Calculations on TaRuCoAl (Pmmm) with HSEsol yield a density of states within about 0.2 eV of the Fermi level of 0.291 states/eV per atom, a spin polarisation near the Fermi level of 83.66 % and a largest spin moment on one atom of 1.503 μB.

With DFT-r2SCAN, we obtain for Nb3CAs (Cmcm) a volume of 14.8 Å³/atom.

With SCAN+rVV10, we obtain for DyPo (R-3m) (+2.4% biaxial strain in the (11-20) plane) a net moment of 0.00 μB/atom.

Calculations on orthorhombic CrHfTaC3 (Imm2, orthorhombic) with DFT-r2SCAN yield a density of 11.19 g/cm³, a mean distance to the nearest neighbour of 2.201 Å, a lattice constant a of 3.169 Å, a lattice constant b of 4.479 Å, a lattice constant c of 9.352 Å and a mean distance from the Hf site to its 6 nearest neighbours of 2.255 Å.